Simulation summary

Within RPBE + a Boltzmann size-effect model, B2 AlRh (space group Pm-3m, No. 221) (averaged over orientations, single crystal with fully diffuse surfaces) (remark: not checked against measurements; its bulk resistivity comes from a calculation that missed its lab check) is found to have a square-wire resistivity at 295 K (5 nm wide) of 39.8 μΩ cm, a square-wire resistivity at 295 K (10 nm wide) of 23.2 μΩ cm, a square-wire resistivity at 295 K (20 nm wide) of 14.5 μΩ cm and a square-wire resistivity at 295 K (50 nm wide) of 8.89 μΩ cm.

Within r2SCAN + a Boltzmann size-effect model, CrB-type AlZr (space group Cmcm, No. 63) ((001) top surface, current along [100], single crystal with fully diffuse surfaces) (remark: not checked against measurements; its bulk resistivity comes from a calculation that missed its lab check) is found to have a square-wire resistivity at 295 K (5 nm wide) of 25.9 μΩ cm, a square-wire resistivity at 295 K (10 nm wide) of 21.4 μΩ cm and a square-wire resistivity at 295 K (20 nm wide) of 19.2 μΩ cm.

Within r2SCAN + a Boltzmann size-effect model, orthorhombic NbPd2 (space group Immm, No. 71) ((111) top surface, current in that plane and perpendicular to [1-10], single crystal with fully diffuse surfaces) (remark: not checked against measurements; its bulk resistivity comes from a calculation that missed its lab check) is found to have a square-wire resistivity at 295 K (5 nm wide) of 53.1 μΩ cm, a square-wire resistivity at 295 K (10 nm wide) of 36.2 μΩ cm and a square-wire resistivity at 295 K (20 nm wide) of 27.7 μΩ cm.

Within PBEsol + a Boltzmann size-effect model, SrPt3Al2 (space group P6/mmm) ((11-20) top surface, current in that plane and perpendicular to [0001], single crystal with fully diffuse surfaces) (remark: not checked against measurements; its bulk resistivity comes from a calculation that missed its lab check; the lattice has imaginary phonons at 295 K in one or more functionals) is found to have a square-wire resistivity at 295 K (5 nm wide) of 109 μΩ cm, a square-wire resistivity at 295 K (10 nm wide) of 66.5 μΩ cm and a square-wire resistivity at 295 K (20 nm wide) of 45.4 μΩ cm.